DFT results

We ran PBEsol+U+SOC on NiGdO3 (No. 167) and found that its average DOS within approximately ±0.4 eV of the Fermi level is 0.341 states/eV per atom, its largest on-site spin moment is 6.815 μB and its largest orbital moment magnitude on any atom is 0.023 μB.
We ran DFT (PBEsol) on ordered AlP0.8Sb0.2 (No. 12) and found that its average DOS within approximately ±0.4 eV of the Fermi level is 0.255 states/eV per atom.
We ran OFR2 on Nb6WIr (Amm2) and found that its average DOS within approximately ±0.4 eV of the Fermi level is 0.725 states/eV per atom.
When As_Ge in Y4Ge2N (No. 139) (1 in every 10 substituted) is calculated with DFT-LDA, the average DOS within approximately ±0.4 eV of the Fermi level is 0.621 states/eV per atom.
When a neutral Bi-on-Cu antisite (6-fold site) in Cu7BiO12 (Im-3) (40-atom cell) is calculated with DFT (PBEsol), the average DOS within approximately ±0.4 eV of the Fermi level is 0.382 states/eV per atom.
When V_Pt^× in Pt2Hf2Sc (No. 127) (30-atom host supercell) is calculated with DFT (PBEsol), the average DOS within approximately ±0.4 eV of the Fermi level is 1.036 states/eV per atom.
We ran DFT (r2SCAN) on Hf_Ti in Cu4TiMg (No. 216) (1 in every 4 substituted) and found that its average DOS within approximately ±0.4 eV of the Fermi level is 0.566 states/eV per atom.
When Pd_W^× in Pd9WMg2 (No. 123) (48-atom host supercell) is calculated with r²SCAN+SOC, the average DOS within approximately ±0.4 eV of the Fermi level is 0.748 states/eV per atom.
When TaMn4Rh (F-43m) is calculated with rMS-RPBEl (remark: doubtful: the average over energy may be far from the value at the Fermi level itself, and can even change the other way), the average DOS within approximately ±0.4 eV of the Fermi level is 1.250 states/eV per atom.
We ran DFT (r2SCAN) on a neutral P vacancy (9-fold site) in MgCr6P4 (P-6m2) (33-atom cell) (remark: doubtful) and found that its average DOS within approximately ±0.4 eV of the Fermi level is 0.689 states/eV per atom, its spin polarization near the Fermi level is 11.01 %, its net magnetic moment of the simulation cell (spin only) is 20.61 μB and its largest on-site spin moment is 1.927 μB.
We ran r²SCAN+SOC on V_Pd^× in In3Pd4Hf (No. 139) (32-atom host supercell) and found that its average DOS within approximately ±0.4 eV of the Fermi level is 0.316 states/eV per atom.
When V_O^× (3-fold site) in Bi2AgPtO6 (No. 146) (30-atom host supercell) is calculated with hybrid DFT (HSE06) (remark: doubtful: the average over energy may be far from the value at the Fermi level itself, and can even change the other way), the average DOS within approximately ±0.4 eV of the Fermi level is 0.256 states/eV per atom.
We ran r²SCAN+rVV10 on InAg7 (No. 225) and found that its average DOS within approximately ±0.4 eV of the Fermi level is 0.230 states/eV per atom.
When Ga_Zn (site 1 of 5) in Zn13Fe (No. 12) (3.85% Ga doping) is calculated with DFT (r2SCAN), the average DOS within approximately ±0.4 eV of the Fermi level is 0.275 states/eV per atom.
When Pd_Ag (next to 3 In and 6 Sr) in InAgSr (No. 157) (1 in every 9 substituted) is calculated with DFT (PBEsol), the average DOS within approximately ±0.4 eV of the Fermi level is 0.575 states/eV per atom.
When Hg2PdZr (No. 123) is calculated with rSCAN, the average DOS within approximately ±0.4 eV of the Fermi level is 0.839 states/eV per atom.